First-principles data

Calculations on B2 lead selenide with rev-vdW-DF2 (remark: doubtful) yield a density of states within about 0.4 eV of the Fermi level of 0.366 states/eV per atom.
With r²SCAN, we obtain for Pt3Ir5Si8 [#8] (lattice fixed to that of Pt3Ni5Si8) a density of states within about 0.4 eV of the Fermi level of 0.184 states/eV per atom.
With PBE+D3(BJ), we obtain for HfSn3Te8 [P2/m] a density of states within about 0.4 eV of the Fermi level of 0.536 states/eV per atom.
With GGA-PBE, we obtain for HfZr2CN2 [#5] a density of states within about 0.4 eV of the Fermi level of 0.277 states/eV per atom.
With AM05, we obtain for CaFe2Te4 [#74] a density of states within about 0.4 eV of the Fermi level of 1.179 states/eV per atom and a largest spin moment on one atom of 2.081 μB.
With r²SCAN, we obtain for Na9Sn4 [#63] a density of states within about 0.4 eV of the Fermi level of 0.277 states/eV per atom.
Calculations on Mg10TlIn [#5] (under biaxial strain of -1.2% in the (001) plane) with GGA-PBEsol yield a density of states within about 0.4 eV of the Fermi level of 0.385 states/eV per atom, an energy relative to the unstrained cell of 1.578 meV/atom and a mean in-plane stress, positive in tension of -0.900 GPa.
With revTPSS, we obtain for YSc5N6 [#164] a density of states within about 0.4 eV of the Fermi level of 0.038 states/eV per atom.
Calculations on rhenium trioxide [#182] with r²SCAN yield a density of states within about 0.4 eV of the Fermi level of 0.256 states/eV per atom and an energy relative to the Pm-3m structure of 72.28 meV/atom.
With GGA-PBEsol, we obtain for thiospinel CuIr2S4 (under biaxial strain of -1.5% in the (001) plane) (remark: doubtful) a density of states within about 0.4 eV of the Fermi level of 0.486 states/eV per atom.
Calculations on Ti2Pd2GeSi [#31] with revTPSS (remark: doubtful: the average over energy may be far from the value at the Fermi level itself, and can even change the other way) yield a density of states within about 0.4 eV of the Fermi level of 0.479 states/eV per atom.
Calculations on Co9PtNi2 [P4/mmm] (+1.5% biaxial strain in the (001) plane) with LDA yield a density of states within about 0.4 eV of the Fermi level of 1.206 states/eV per atom, a spin polarisation near the Fermi level of -54.99 % and a largest spin moment on one atom of 1.669 μB.
Calculations on Ag7Cu5Sn3Sb [#25] (sheared by +3.38% between the [001] and [010] axes) with GGA-PBE yield a density of states within about 0.4 eV of the Fermi level of 0.268 states/eV per atom, an energy relative to the unstrained cell of 0.761 meV/atom and a shear stress of 0.464 GPa.
With r²SCAN, we obtain for Hf3Ti2CrN6 [#6] (remark: doubtful: the run may have ended in a false, metastable or unconverged electronic or spin state) a density of states within about 0.4 eV of the Fermi level of 0.390 states/eV per atom, a spin polarisation near the Fermi level of 0.09 % and a largest spin moment on one atom of 0.637 μB.
With GGA-PBEsol, we obtain for In2GaBi3 [#21] (under biaxial strain of +0.8% in the (100) plane) a density of states within about 0.4 eV of the Fermi level of 0.371 states/eV per atom and a mean in-plane stress, positive in tension of 0.566 GPa.
With r²SCAN, we obtain for GeSi2C2Sn [#156] (ε_[11-20] = +0.8%, uniaxial) a density of states within about 0.4 eV of the Fermi level of 0.092 states/eV per atom, an energy relative to the unstrained cell of 0.506 meV/atom and a uniaxial stress, positive in tension of 1.369 GPa.